Simulation summary

Ta5Fe (space group P4/mmm) by r2SCAN+rVV10 -> net magnetic moment μ 0.10 Bohr magnetons per atom
Nb3Mo3RuCu (space group Pmm2) by PET-OMat-S (machine-learned potential) -> wavenumber of the lowest-lying optical phonon at the Brillouin zone centre (negative if imaginary) 91.99 cm⁻¹
AgIn2AsS2 (space group I-4m2) by SOGGA11-X -> calculated minimum vertical band gap 2.449 eV
ScRhCuMg (space group #216) by PBEsol (remark: without LO-TO splitting) -> highest optical phonon frequency at Γ 292 cm⁻¹
KAuF6 (space group #166) by CAM-B3LYP -> wavenumber of the lowest-lying optical phonon at the Brillouin zone centre (negative if imaginary) -34.68 cm⁻¹
wurtz-stannite AgCd2GaSe4 (space group #31) by r²SCAN -> ΔH_f -0.65 eV atom⁻¹
ZrV2B2 (space group #139) by SevenNet-0 (machine-learned potential) (remark: without LO-TO splitting) -> highest optical phonon frequency at Γ 700 cm⁻¹
LiAgAl2Se4 (space group #82) by PBEsol -> elastic tensor component C33 61.01 GPa, elastic tensor component C44 24.82 GPa, Poisson's ratio (Voigt–Reuss–Hill average) 0.337, longitudinal sound velocity v_l (polycrystalline) 4.112 km s⁻¹, polycrystalline shear wave velocity 2.040 km s⁻¹, elastic Debye temperature θ_D 238.2 K
AlSiCN (space group P3m1) by DD-RSH-CAM -> calculated band gap 4.92 eV
Y3ScO6 (space group #148) by SG4 -> V/N 13.9 Å³ per atom
Co4AsP3SeS3 (space group #146) by evGW0@PBEsol -> calculated band gap 1.68 eV
TiF (space group #166), (0001) in-plane biaxial strain of +1% by HSE06+D3(BJ) (remark: doubtful: the average over energy may be far from the value at the Fermi level itself, and can even change the other way) -> electronic DOS in a window of about ±0.2 eV centered on the Fermi energy 0.162 states/eV per atom, average electron speed at the Fermi level 1.295 10⁵ m/s
Zn2Sc6O (space group #225) by HSE06 (remark: without LO-TO splitting) -> highest optical phonon frequency at Γ 419 cm⁻¹
Ga3NPSb (space group #1) by optB88-vdW -> electronic DOS in a window of about ±0.4 eV centered on the Fermi energy 0.127 states/eV per atom
CaZrF6 (space group Cmme) by r²SCAN -> density ρ 3.979 g/cc, average nearest-neighbor distance 2.108 Å, a 7.502 Å, unit-cell edge length b 10.55 Å, unit-cell parameter c 5.172 Å, average Ca-site bond length (10 nearest neighbors) 2.553 Å
CuAgHgGeS3Te (space group P1) by HSE06 (remark: doubtful) -> direction-averaged hole mass m_h (harmonic mean) 0.705 m₀